Computed values

Mo diffusion along the Σ11 (113)[1-10] symmetric tilt grain boundary in fcc Ir | r2SCAN meta-GGA (remark: this method missed its lab check) | segregation energy relative to the most stable site in bulk Ir (negative = favourable) -0.04 eV